Computed values

## orthorhombic Ni2ZrO5 (Pnnm)
r2SCAN+U results
ΔEf: -1.90 eV per atom

## triclinic Ca3IrO5 (P-1)
r²SCAN results
ΔEf: -2.43 eV per atom